First-principles data

- cobalt rhodium arsenide CoRhAs2 (space group P21/m): mBEEF E_f -0.47 eV atom⁻¹
- CdAlGaS2Te2 (space group C2): PBEsol E_f -0.58 eV atom⁻¹
- Ba6NiAu intermetallic (space group P-31c): BEEF-vdW E_f -0.24 eV atom⁻¹
- HfSi6C7 (space group Imm2): PET-OMat-S (machine-learned potential) E_f -0.17 eV atom⁻¹
- Ti3Au3Zn3Al2Ga (space group P-1), P-1 chemical order, 44% hetero-pairs: BEEF-vdW (remark: doubtful: it includes the strain energy of another functional's geometry) E_f -0.32 eV atom⁻¹
- TaV2Mo3 intermetallic (space group I4/mmm): r2SCAN+SOC (remark: doubtful: it includes the strain energy of another functional's geometry) E_f -0.12 eV atom⁻¹
- Ti3CrTe6 (space group R-3): PBEsol E_f -0.62 eV atom⁻¹
- Y4PSe2S (space group P2/m): PBEsol E_f -1.95 eV atom⁻¹
- zirconium niobium germanide Zr2Nb2Ge3 (space group C2/m): r2SCAN-L (remark: doubtful: it includes the strain energy of another functional's geometry) E_f -0.42 eV atom⁻¹
- KNaPH (space group P3m1): PBEsol E_f -0.33 eV atom⁻¹
- ZrSnTeS2Se (space group Cm): r2SCAN+rVV10 E_f -0.92 eV atom⁻¹
- yttrium iridium aluminum boride Y2Ir6Al3B (space group P-6m2): LDA (remark: doubtful: it includes the strain energy of another functional's geometry) E_f -0.71 eV atom⁻¹
- tin mercury zinc selenide Sn2Hg2ZnSe5 (space group I-4m2): r2SCAN E_f -0.26 eV atom⁻¹
- PdTeSe (space group Pmn21): PET-OMat-S (machine-learned potential) E_f -0.29 eV atom⁻¹
- HfZrMo2N4 (space group P3m1): r2SCAN+D3(BJ) (remark: doubtful: it includes the strain energy of another functional's geometry) E_f -0.92 eV atom⁻¹
- Y2Pt4In3 (space group P-3m1): AM05 (remark: doubtful: it includes the strain energy of another functional's geometry) E_f -0.74 eV atom⁻¹
- ordered Ba2Au2As0.5P0.5Bi (space group P-6m2): SevenNet-0 (machine-learned potential) E_f -0.85 eV atom⁻¹
- AlSH (space group P1): mBEEF (remark: doubtful: it includes the strain energy of another functional's geometry) E_f -0.71 eV atom⁻¹
- barium zirconium lead oxide Ba2ZrPbO6 (space group P4/mmm): MACE-MPA-0 (machine-learned potential) E_f -2.60 eV atom⁻¹
- Al3NAs2 (space group P3m1): MS1 (remark: doubtful: it includes the strain energy of another functional's geometry) E_f -0.49 eV atom⁻¹
- KCuZnO2 (space group C2/m): r2SCAN E_f -1.13 eV atom⁻¹
- VNi7 intermetallic (space group P-6m2): r2SCAN E_f -0.04 eV atom⁻¹
- Pt2CuAl4 intermetallic (space group R-3m): RPA@r2SCAN E_f -0.78 eV atom⁻¹
- scandium nickel carbide Sc2NiC4 (space group Ibam): SevenNet-l3i5 (machine-learned potential) E_f -0.40 eV atom⁻¹
- HfZnGa (space group P63/mmc): PET-OMat-S (machine-learned potential) E_f -0.37 eV atom⁻¹
- HfGe2SiO8 (space group Pmmn): GAM (remark: doubtful: it includes the strain energy of another functional's geometry) E_f -1.95 eV atom⁻¹
- indium gallium scandium antimonide In4GaScSb6 (space group Pmm2): r2SCAN E_f -0.29 eV atom⁻¹
- Li3LuBi2 intermetallic (space group P-3m1): r2SCAN-L (remark: doubtful: it includes the strain energy of another functional's geometry) E_f -0.67 eV atom⁻¹
- LiHfRhGe (space group F-43m): PBEsol E_f -0.76 eV atom⁻¹
- Mg2STe (space group P1): HSE06 E_f -1.24 eV atom⁻¹
- Sb3Te2S2 (space group C2/m): PBEsol E_f -0.08 eV atom⁻¹
- La2NAs (space group P4/nmm): SevenNet-0 (machine-learned potential) E_f -1.43 eV atom⁻¹